First-principles data

Task: estimate the r2SCAN result for La4NS3Cl3 (P63mc, No. 186) (remark: signs depend on the cell's orientation).
Answer: ionic Pockels coefficient r33 -3.09 pm/V, ionic Pockels coefficient r13 0.57 pm/V and ionic Pockels coefficient r51 0.06 pm/V